DFT results

With HSE12s, we obtain for the (100) surface plane of Ir3Co [Imm2, No. 44] (6.7 Å thin film) a magnetic moment of 1.06 Bohr magnetons per atom.

With r²SCAN, we obtain for the (10-10) surface of FeIrGa [P-62m] (16.4 Å film) a mean density of states in a window of roughly ±0.2 eV centred on E_F of 0.477 states/eV per atom, an electron spin polarization in an energy window around E_F of -29.28 % and a highest spin magnetic moment among all atomic sites of 3.301 μB.

Calculations on a neutral Ga vacancy (next to 2 As and 2 P) in ordered GaP0.75As0.25 [P2221, No. 17] (supercell size: 32 atoms, reference: pure elements) with PET-OMat-S (machine-learned potential) yield a formation energy of 3.50 eV.

With GGA-PBEsol, we obtain for TaV3Fe4P4 [Pm, No. 6] a formation energy from the elements of -0.93 eV atom⁻¹.

Calculations on beta-technetium trichloride with r²SCAN yield a calculated band gap E_g of 0.00 eV.

With GGA-PBEsol, we obtain for a Ge-on-Li substitution (site 2 of 2) in Föppl-structure lithium peroxide (site fraction 1/16) a length of lattice vector a of 3.029 angstrom, a unit cell dimension c of 8.358 angstrom, a mean dopant–neighbour distance over the 6 closest atoms of 1.952 angstrom and an atomic volume change ΔΩ/Ω_0 of 3.940 %.

With GGA-PBEsol, we obtain for the (001) surface of Mg2Au2Ag3 [C2/m] (12.9 Å film) a mean density of states in a window of roughly ±0.2 eV centred on E_F of 0.369 states/eV per atom.

With r²SCAN, we obtain for a S-on-Te substitution in stannite-type Cu2ZnSiTe4 (site fraction 1/16) a substitution energy of -0.52 eV.

With r²SCAN, we obtain for the (110) surface plane of ordered Sn0.2Ge0.8 [I41/a, No. 88] (9.8 Å thick hydrogen-passivated film) an E_surf with the bulk solid and H2 molecules as reference states of 0.477 J/m^2.

With r²SCAN, we obtain for an O-on-N substitution (site 1 of 3) in Al5BN3As3 [P3m1, No. 156] (site fraction 1/12) a length of lattice vector a of 3.441 angstrom, a unit cell dimension c of 17.27 angstrom, a mean dopant–neighbour distance over the 4 closest atoms of 2.060 angstrom and an atomic volume change ΔΩ/Ω_0 of 0.778 %.

Calculations on Ag2SnSe3 [Cmc21, No. 36] with HSE yield a calculated band gap E_g of 0.77 eV. In experiments on Ag2SnSe3 (phase not stated), the band gap is 0.81 eV (293 K, photoelectric gap, photoconductivity).

Calculations on a neutral H vacancy in LiH2AsOF6 [Imma, No. 74] (supercell size: 44 atoms, reference: pure elements) with r2SCAN+rVV10 yield a formation energy of 3.32 eV.

Calculations on a neutral Zn vacancy (site 6 of 6) in Zn6S3SeTe2 [Cm] (24-atom cell) with HSE yield a calculated largest E_g near the Fermi energy of 1.936 eV and a calculated electronic gap between occupied and empty levels of 0.000 eV.

With TM, we obtain for a neutral As vacancy (next to 6 Cu and 1 Mg) in MgCuAs [P3m1] (54-atom cell) (remark: doubtful: the average over energy may be far from the value at the Fermi level itself, and can even change the other way) a mean density of states in a window of roughly ±0.4 eV centred on E_F of 0.142 states/eV per atom.

With GGA-PBEsol, we obtain for a Na-on-Ti substitution in MAX-phase Ti2AlN (site fraction 1/16) a substitution energy of 3.59 eV.

Calculations on a neutral Na-on-Ag antisite in NaAgIn2Te4 [I-4, No. 82] (32-atom simulation cell) with r²SCAN yield a calculated largest E_g near the Fermi energy of 1.222 eV and a calculated electronic gap between occupied and empty levels of 1.222 eV.